{"compound": "ordered KCl0.5I0.5", "space_group": "No. 166", "method": "DFT (PBE)", "formation energy [eV/atom]": -1.8}
{"compound": "Bi2Se3", "system": "two-dimensional (2D) nanosheet, two layers, parallel, Se over Bi", "method": "PBE+D3(BJ)", "binding energy of the two layers [J/m²]": 0.338}
{"compound": "NiPdSe2Te2", "space_group": "No. 3", "system": "2 + 2 superlattice", "method": "DFT (PBEsol)", "calculated band gap [eV]": 0.0}
{"compound": "LaNaO6Sn2", "space_group": "No. 123", "method": "DFT (PBEsol)", "remark": "doubtful", "hole mass (harmonic mean over directions) [m_e]": 1.991}
{"compound": "Na2Te4Zn3", "space_group": "No. 215", "method": "PBEsol+D3(BJ)", "remark": "doubtful: it includes the strain energy of another functional's geometry", "formation energy [eV/atom]": -0.3}
{"compound": "BiSbSe2Te", "system": "two-dimensional (2D) nanosheet, two layers, turned 180°, Se over Sb", "method": "revPBE+D3(BJ)", "electron affinity [eV]": 4.5}
{"compound": "INNb", "system": "two-dimensional (2D) nanosheet, two layers, turned 180°, I over N", "method": "DFT-LDA", "work function [eV]": 3.9}
{"compound": "ScSbTe3", "system": "sheet, two layers, turned 180°, Te over Te", "method": "DFT-LDA", "calculated smallest direct gap [eV]": 0.183}
{"compound": "Sn6SiGe", "space_group": "P-4m2", "system": "2 + 2 superlattice", "method": "PET-MAD-S 1.6 (machine-learned potential)", "formation energy [eV/atom]": 0.1}
{"compound": "HfTiTa2Nb2C6", "space_group": "P3m1", "system": "1 + 1 superlattice", "method": "PET-OMat-S (machine-learned potential)", "formation energy [eV/atom]": -0.7}
{"compound": "SSeW", "system": "two-dimensional (2D) nanosheet, two layers, parallel, S over a hollow", "method": "DFT-LDA", "calculated band gap [eV]": 1.0}
{"compound": "ordered TiZrSi0.5Ge0.5", "space_group": "No. 38", "system": "1 + 1 superlattice", "method": "r2SCAN meta-GGA", "volume [Å³/atom]": 18}
{"compound": "Se4SnTi", "space_group": "No. 82", "method": "SevenNet-0+D3(BJ) (machine-learned potential)", "remark": "doubtful: it relaxed to a cell whose proportions differ from the given one's by over 8%", "volume [Å³/atom]": 27}
{"compound": "CNNbTa", "space_group": "No. 28", "system": "2 + 2 superlattice", "method": "DFT (PBE)", "density of states within about 0.4 eV of the Fermi level [states/eV per atom]": 0.396}
{"compound": "MoReW6", "space_group": "No. 47", "system": "2 + 2 superlattice", "method": "MACE-MPA-0 (machine-learned potential)", "formation energy [eV/atom]": 0.1}
{"compound": "AlBN2", "space_group": "P3m1", "method": "DFT (PBEsol)", "hole mass (harmonic mean over directions) [m_e]": 0.834}